DFT results

Crystal, Space group, System, Method, Result
In3Al2NP4, Cm, "H_i^0 center, supercell size: 30 atoms", r2SCAN, calculated largest energy gap near the Fermi level 0.462 eV; calculated ε(lowest unoccupied) − ε(highest occupied) 0.042 eV
Ba3Pd2Ag7, R-3m, -, PET-MAD-S 1.6 (machine-learned potential), softest optical mode frequency at q = 0 (negative if unstable) 33.27 cm-1